Computed values

Mg/W co-substituted GaN in the layered hexagonal phase, kept flat, with cation-site fractions of 37.5% and 12.5%, respectively, fully relaxed Ga24Mg18W6N48 supercell, one special quasi-random structure by r²SCAN+rVV10 (remark: an electronic state is unsure) → effective coordination number of Ga 3.9, mean bond length of Ga 1.976 Å, effective coordination number of Mg 4.3, mean bond length of Mg 2.099 Å, effective coordination number of W 4.2, mean bond length of W 1.921 Å
antipolar o-ZrO2 (Pbca) with 12.5% Ga cation substitution compensated by 3.12% vacancies on the O sublattice, in-plane lattice fixed to the polar phase's (001) plane at 0% biaxial strain, most stable orientation of this phase, one Zr28Ga4O62 special quasirandom structure by r²SCAN+rVV10 → effective coordination number of Ga 5.4, mean bond length of Ga 2.006 Å, effective coordination number of Zr 6.6, mean bond length of Zr 2.143 Å, effective coordination number of O 3.3, mean bond length of O 2.124 Å
antipolar o-Hf0.5Zr0.5O2 (Pbca) with 12.5% Ga cation substitution compensated by 3.12% vacancies on the O sublattice, in-plane lattice fixed to the polar phase's (111) plane at 0% biaxial strain, most stable orientation of this phase, one Hf14Zr14Ga4O62 special quasirandom structure by r²SCAN+rVV10 → effective coordination number of Ga 5.6, mean bond length of Ga 2.019 Å, effective coordination number of Hf 6.5, mean bond length of Hf 2.120 Å, effective coordination number of Zr 6.7, mean bond length of Zr 2.148 Å
Ca/Nb co-substituted wurtzite GaN with cation-site fractions of 25% Ca and 12.5% Nb, fully relaxed Ga30Ca12Nb6N48 supercell, one special quasi-random structure by r²SCAN+rVV10 → effective coordination number of Ga 3.7, mean bond length of Ga 1.959 Å, effective coordination number of Nb 3.9, mean bond length of Nb 1.956 Å, effective coordination number of Ca 3.9, mean bond length of Ca 2.270 Å